Calculated properties

## elemental silicon-I, complex of a Ga substitutional and the Cr interstitial (Ga_Si–Crᵢ), net spin 4 μB at charge +1 and 5 μB at charge 0
HSE06 + one-dimensional multiphonon theory results
remark: the carrier changes its orbital on the way; from an extrapolated curve; other routes probably dominate; such values missed their lab check badly, and real capture can be far faster
direct multiphonon hole capture cross-section at 300 K, charge state 0: 2.1e-16 cm²
direct multiphonon hole capture cross-section at 150 K, charge state 0: 4.4e-17 cm²
direct multiphonon hole capture cross-section at 450 K, charge state 0: 4.9e-16 cm²
direct multiphonon hole capture coefficient at 300 K for the defect in charge state 0: 3.2e-09 cm³/s
activation energy of the hole capture cross section near 300 K for charge state 0: 0.06 eV